Compound & Case & Theory & Remark & Result \\
\hline
cleavage of adsorbed Si3H8 to adsorbed SiH3SiHSiH3 plus adsorbed H on Ru/Si-terminated CsCl-type RuSi(110) precovered to 2.1 tmm per nm² & 0.97 nm² cell, tmm: trimethylenemethane & optB88-vdW//rev-vdW-DF2 & not checked against measurements; an adsorbate has partly split; it may split as it lands; the surface itself rearranges; a bond is so stretched that an adsorbate may be little more than its pieces; the layer rearranges into a higher form than its reference, and a lower one may exist & ΔE of reaction with adsorbates at infinite separation 0.48 eV \\
GeSe2 with an amorphous structure & reaction Ge-Se + HBr → Ge-Br + H-Se of one molecule with one Ge-Se bond, at one 2.44 Å bond picked for a low product, with the attacked Ge bonded to 2 Se, and the leaving Se to 2 Ge at an angle of 94° to the bond & rev-vdW-DF2 on r2SCAN+rVV10 geometries & the same calculation in r2SCAN+rVV10 missed its lab check on reaction energies; a learned potential made the glass & energy of reaction from the separated gas molecule and glass, negative when energetically favored -0.20 eV \\
the reaction Ta(CH3)(NH3)Cl2* → Ta(NH3)Cl2* + CH3* on N-terminated ε-TaN(10-11) & - & optB88-vdW//rev-vdW-DF2 & this method puts whole depositions too far uphill & ΔE of reaction with adsorbates at infinite separation -0.31 eV \\
fluorinated (-111)-oriented slab of monoclinic ZrO2 with 18.0 × 10¹⁴ fluorine atoms per cm² & ligand transfer F* + TiCl4 → Cl* + TiFCl3, which hands Cl to a top Zr atom (originally bonded to 5 F and 3 O; already with 1 Cl in place of as many F), 1.33 nm² cell & HSE06-D3(BJ)//r2SCAN+rVV10 & not checked against measurements; the ligand ends on another atom; the starting surface has a lower form; the surface is metastable, as it has a lower form & net reaction energy including product desorption, relative to the separated reactants -0.03 eV; reaction energy of the product desorption step 0.37 eV \\
H2* → 2H* step on Ir(211) precovered with hexafluoroacetylacetonate (hfac) at 2.2 per nm² & 1.82 nm² cell, hfac: hexafluoroacetylacetonate & rev-vdW-DF2 & not checked against measurements; it may split as it lands & ΔE of reaction with adsorbates at infinite separation -0.85 eV \\
hydrogenated amorphous silicon carbide (SiC:H) with 42% H (modelled as Si40C44H60) & reaction Si-Si + H2S → Si-SH + H-Si of one molecule with one Si-Si bond, at one 2.47 Å bond picked as typical, with the attacked Si bonded to 3 C and 1 Si, and the leaving Si to 3 C and 1 Si at angles of 101°, 110° and 119° to the bond & r2SCAN+rVV10 & this method missed its lab check on reaction energies; the glass is a bond-switching model & energy of reaction from the separated gas molecule and glass, negative when energetically favored 0.44 eV \\
reaction NH* + O* → OH* + N* on Sc/Si-terminated ScSi(010) (axes c < a < b) & - & optB88-vdW//rev-vdW-DF2 & not checked against measurements & ΔE of reaction with adsorbates at infinite separation 0.13 eV \\
amorphous SiO2 with a surface OH density of 4.1 nm⁻² & reaction (O)2Al(OiPr)* + H2O → (O)2Al(OH)* + iPrOH (co-reactant's ligand exchange; following O-H* + AlMe2(OiPr) → O-AlMe(OiPr)* + CH4 and then O-H* + O-AlMe(OiPr)* → (O)2Al(OiPr)* + CH4; the grafted Al is bonded to two O, one OH and one Si of the surface), 1.45 nm² cell & RPBE//r2SCAN+rVV10 & not checked against measurements; one patch of a glass that a learned potential made & energy of the separated products relative to the separated reactants -0.10 eV; reaction energy from separated reactants to separated products at the most favorable site found -0.14 eV; pre-desorption reaction energy E_rxn (vs. separated reactants) -1.01 eV; energy cost of releasing the product molecule from the surface into the gas phase 0.91 eV \\
reaction Cu(P(CH3)3)(Cp)* + H* → Cu(P(CH3)3)* + CpH* on Al/Cu-terminated η2-CuAl(001) (axes b < c < a) & - & rev-vdW-DF2 & this method puts whole depositions too far uphill & ΔE of reaction with adsorbates at infinite separation -1.02 eV \\
the reaction Ru(C2H5)F4* → RuF4* + C2H5* on Al/Ru-terminated RuAl(110) & - & RPBE//rev-vdW-DF2 & this method puts whole depositions too far uphill & ΔE of reaction with adsorbates at infinite separation -0.12 eV \\
the reaction CH4* → CH3* + H* on Al-terminated Ni2Al3(10-11) & - & rev-vdW-DF2 & not checked against measurements & ΔE of reaction with adsorbates at infinite separation -0.47 eV \\
amorphous H12Si108 (a-Si:H, 10 at.% H) & reaction Si-H + NH3 → Si-NH2 + H2 of one molecule with one Si-H bond, at one 1.5 Å bond picked for a low transition state, with the attacked Si bonded to H at 1.50, Si at 2.32, Si at 2.36 and Si at 2.37 Å, and the leaving H to 1 Si & PBE0-D3(BJ) on r2SCAN+rVV10 geometries & the same calculation in r2SCAN+rVV10 missed its lab check on reaction energies; a learned potential made the glass; some cells of the glass have a lower form & reaction energy (relative to the gas-phase molecule and pristine glass, by-product in the gas phase, negative if exothermic) -0.26 eV \\
dissociation of adsorbed CH3C(CH2)(CH3)NH2 into adsorbed CH3C(CH2)2NH2 and H on Pt(111) & - & r2SCAN+rVV10//rev-vdW-DF2 & not checked against measurements & ΔE of reaction with adsorbates at infinite separation -0.47 eV \\
the reaction Al(N(CH3)2)2(iPr-amd)* → Al(N(CH3)2)(iPr-amd)* + N(CH3)2* on Al-terminated NiAl(100) & iPr-amd: N,N'-diisopropylacetamidinate & rev-vdW-DF2 & this method puts whole depositions too far uphill & ΔE of reaction with adsorbates at infinite separation -0.57 eV \\
the reaction SiH4* → SiH3* + H* on Ni/Si-terminated NiSi(111) precovered with 8.6 CO per nm² & 1.16 nm² cell & rev-vdW-DF2 & not checked against measurements; the surface itself rearranges; the layer rearranges into a higher form than its reference, and a lower one may exist & ΔE of reaction with adsorbates at infinite separation -0.52 eV \\
the reaction H2O* + F* → HF* + OH* on Mo(321) precovered with 10.8 F per nm² & 1.11 nm² cell & rev-vdW-DF2 & not checked against measurements & ΔE of reaction with adsorbates at infinite separation -0.11 eV \\